{"formula": "beta-ZrNCl", "case": "gap: HSE06, wavelength: 589, thickness: 500", "xc": "r2SCAN+rVV10", "theoretical Kane energy of the transition across the least direct gap [eV]": 0.03}
{"formula": "RhTe6Cl3", "sg": "R-3c", "case": "gap: HSE06, wavelength: 589, thickness: 500", "xc": "r2SCAN+rVV10", "theoretical Kane energy of the transition across the least direct gap [eV]": 0.63}
{"formula": "wurtzite GaAs", "sg": "P6_3mc", "case": "gap: HSE06, wavelength: 589, thickness: 500", "xc": "r²SCAN", "theoretical Kane energy of the transition across the least direct gap [eV]": 11.00}
{"formula": "TiGeTe2Se", "sg": "Pnma", "case": "gap: HSE06, wavelength: 589, thickness: 500", "xc": "r2SCAN+D4", "theoretical Kane energy of the transition across the least direct gap [eV]": 0.02}
{"formula": "monoclinic BiMnO3", "sg": "C2/c", "case": "gap: HSE06, wavelength: 589, thickness: 500", "xc": "r2SCAN+U", "theoretical Kane energy of the transition across the least direct gap [eV]": 0.16}
{"formula": "BiSnBr2", "sg": "P2_1/m", "case": "gap: HSE06, wavelength: 589, thickness: 500", "xc": "r2SCAN+rVV10", "theoretical Kane energy of the transition across the least direct gap [eV]": 0.63}
{"formula": "LuAlO3 perovskite", "case": "gap: G0W0, wavelength: 589, thickness: 500", "xc": "r²SCAN", "theoretical Kane energy of the transition across the least direct gap [eV]": 2.53}
{"formula": "ZnSc2S4", "sg": "Fd-3m", "case": "gap: HSE06, wavelength: 589, thickness: 500", "xc": "r2SCAN+rVV10", "theoretical Kane energy of the transition across the least direct gap [eV]": 0.38}
{"formula": "CaAgP", "sg": "Pnma", "case": "gap: HSE06, wavelength: 589, thickness: 500", "xc": "r²SCAN", "theoretical Kane energy of the transition across the least direct gap [eV]": 1.01}
{"formula": "LuYO3", "sg": "Cm", "case": "gap: HSE06, wavelength: 589, thickness: 500", "xc": "r²SCAN", "theoretical Kane energy of the transition across the least direct gap [eV]": 0.01}
{"formula": "PtC2O2Cl2", "sg": "Cmcm", "case": "gap: HSE06, wavelength: 589, thickness: 500", "xc": "r2SCAN+D4", "theoretical Kane energy of the transition across the least direct gap [eV]": 1.44}
{"formula": "pyrargyrite Ag3SbS3", "sg": "R3c", "case": "gap: HSE06, wavelength: 589, thickness: 500", "xc": "r2SCAN+rVV10", "theoretical Kane energy of the transition across the least direct gap [eV]": 0.04}